First-principles data

Calculations on cleavage on the (100) plane of SrO [Fm-3m] (cut between atomic planes 2.58 Å apart, with Sr and O outermost on both sides) with DFT-r2SCAN (remark: on a k-mesh that may miss the band edges) yield a calculated E_g with the two halves rigidly pulled apart by 1.4 Å of 3.25 eV, a calculated E_g with the two halves rigidly pulled apart by 1.9 Å of 2.92 eV, a calculated E_g with the two halves rigidly pulled apart by 2.6 Å of 2.68 eV and a calculated E_g with the two halves rigidly pulled apart by 3.6 Å of 2.63 eV.
Calculations on NaCl [Fm-3m] (in tension along [100], other stresses relaxed) with DFT-r2SCAN (remark: past the first instability in r2SCAN; on a coarse k-mesh that may miss the band edges) yield a band gap at the r2SCAN maximum stress of 5.58 eV.
Calculations on cleavage along the (11-20) plane of rhombohedral lithium tantalate (LiTaO3) [R3c] (LiNbO3-type structure, a corrugated cut whose sides interlock by 0.72 Å, with O outermost on both sides) with DFT-r2SCAN (remark: on a k-mesh that may miss the band edges) yield a calculated E_g with the two halves rigidly pulled apart by 0.15 Å of 4.14 eV, a calculated E_g with the two halves rigidly pulled apart by 0.3 Å of 3.67 eV, a calculated E_g with the two halves rigidly pulled apart by 0.45 Å of 3.24 eV, a calculated E_g with the two halves rigidly pulled apart by 0.6 Å of 2.90 eV, a calculated E_g with the two halves rigidly pulled apart by 0.8 Å of 2.60 eV and a calculated E_g with the two halves rigidly pulled apart by 1.05 Å of 2.42 eV.
Calculations on cleavage through a sheet of Ca on Al sites in the (01-12) plane of Al2O3 [R-3c] (corundum-type structure, 2.05 Ca per nm² or 1 per 2 primitive cells of the plane, neutral cell, cut between atomic planes 1.35 Å apart, with O outermost on both sides) with DFT-r2SCAN (remark: on a k-mesh that may miss the band edges) yield a calculated E_g with the two halves rigidly pulled apart by 0.25 Å of 0.33 eV, a calculated E_g with the two halves rigidly pulled apart by 0.4 Å of 0.30 eV, a calculated E_g with the two halves rigidly pulled apart by 0.45 Å of 0.29 eV, a calculated E_g with the two halves rigidly pulled apart by 0.65 Å of 0.23 eV, a calculated E_g with the two halves rigidly pulled apart by 0.9 Å of 0.18 eV and a calculated E_g with the two halves rigidly pulled apart by 1.4 Å of 0.13 eV.
Calculations on InN [P63mc] (wurtzite structure, in tension along [10-10], other stresses relaxed) with DFT-r2SCAN (remark: on a k-mesh that may miss the band edges) yield a calculated bandgap under a tensile strain of 12.5% of 0.00 eV, a calculated bandgap under a tensile strain of 15% of 0.00 eV, a calculated bandgap under a tensile strain of 16.2% of 0.00 eV, a calculated bandgap under a tensile strain of 16.9% of 0.00 eV and a calculated bandgap under a tensile strain of 17.2% of 0.00 eV.
Calculations on tetragonal magnesium fluoride (MgF2) [P42/mnm] (rutile-type structure, in shear on (001) along [010], other stresses relaxed) with DFT-r2SCAN (remark: on a k-mesh that may miss the band edges) yield a calculated energy gap E_g at a shearing strain of 17.5% of 7.82 eV, a calculated energy gap E_g at a shearing strain of 21% of 7.69 eV, a calculated energy gap E_g at a shearing strain of 24.5% of 7.49 eV, a calculated energy gap E_g at a shearing strain of 28% of 7.27 eV, a calculated energy gap E_g at a shearing strain of 31.5% of 7.03 eV and a calculated energy gap E_g at a shearing strain of 33.2% of 6.88 eV.
Calculations on cleavage on the (001) plane of ZrO2 [P42/nmc] (tetragonal structure, cut between atomic planes 0.56 Å apart, with O outermost on both sides) with DFT-r2SCAN (remark: on a k-mesh that may miss the band edges) yield a calculated E_g with the two halves rigidly pulled apart by 1.4 Å of 3.99 eV, a calculated E_g with the two halves rigidly pulled apart by 1.9 Å of 4.02 eV, a calculated E_g with the two halves rigidly pulled apart by 2.6 Å of 3.99 eV and a calculated E_g with the two halves rigidly pulled apart by 3.6 Å of 3.96 eV.
Calculations on orthorhombic hafnia (HfO2) [Pca21] (polar orthorhombic structure, axes b < c < a, in tension along [100], other stresses relaxed) with HSE06 on r2SCAN geometries (remark: on a coarse k-mesh that may miss the band edges) yield a band gap at the r2SCAN maximum stress of 6.23 eV.
With DFT-r2SCAN, we obtain for cubic KTO (KTaO3) [Pm-3m] (cubic perovskite structure, in tension along [110], other stresses relaxed) (remark: run without spin, though a magnetic state lies lower at the highest stress; past the first instability in r2SCAN; on a coarse k-mesh that may miss the band edges) a band gap at the r2SCAN maximum stress of 0.00 eV.
Calculations on CrSi2 [P6222] (C40 structure, in tension along [10-10], other stresses relaxed) with DFT-r2SCAN (remark: on a k-mesh that may miss the band edges) yield a calculated bandgap under a tensile strain of 12.5% of 0.25 eV, a calculated bandgap under a tensile strain of 15% of 0.00 eV, a calculated bandgap under a tensile strain of 16.2% of 0.00 eV and a calculated bandgap under a tensile strain of 17.5% of 0.00 eV.
Calculations on Y2O3 [Ia-3] (bixbyite-type structure, in shear on (011) along [100], other stresses relaxed) with DFT-r2SCAN (remark: on a k-mesh that may miss the band edges) yield a calculated energy gap E_g at a shearing strain of 17.5% of 4.23 eV, a calculated energy gap E_g at a shearing strain of 21% of 4.05 eV, a calculated energy gap E_g at a shearing strain of 22.8% of 3.94 eV and a calculated energy gap E_g at a shearing strain of 24.5% of 3.85 eV.
With DFT-r2SCAN, we obtain for (10-10) cleavage through a layer of substitutional Sb on N sites in hexagonal aluminum nitride (AlN) [P63mc] (wurtzite structure, 1.62 Sb per nm² or 1 per 4 primitive cells of the plane, neutral cell, cut between atomic planes 1.79 Å apart, with Al and N outermost on both sides) (remark: on a k-mesh that may miss the band edges) a calculated E_g with the two halves rigidly pulled apart by 0.25 Å of 2.73 eV, a calculated E_g with the two halves rigidly pulled apart by 0.45 Å of 2.38 eV, a calculated E_g with the two halves rigidly pulled apart by 0.65 Å of 2.02 eV, a calculated E_g with the two halves rigidly pulled apart by 0.9 Å of 1.59 eV, a calculated E_g with the two halves rigidly pulled apart by 1.4 Å of 0.97 eV and a calculated E_g with the two halves rigidly pulled apart by 2.2 Å of 0.53 eV.
With HSE06 on r2SCAN geometries, we obtain for GaN [F-43m] (in shear on (111) along [11-2], other stresses relaxed) (remark: on a coarse k-mesh that may miss the band edges) a band gap at the r2SCAN maximum stress of 1.93 eV.
Calculations on hexagonal silicon carbide (SiC) [P63mc] (wurtzite structure, in shear on (10-10) along [-12-10], other stresses relaxed) with DFT-r2SCAN (remark: on a k-mesh that may miss the band edges) yield a calculated energy gap E_g at a shearing strain of 17.5% of 0.38 eV, a calculated energy gap E_g at a shearing strain of 21% of 0.00 eV, a calculated energy gap E_g at a shearing strain of 24.5% of 0.00 eV, a calculated energy gap E_g at a shearing strain of 28% of 0.00 eV, a calculated energy gap E_g at a shearing strain of 31.5% of 0.00 eV and a calculated energy gap E_g at a shearing strain of 35% of 0.00 eV.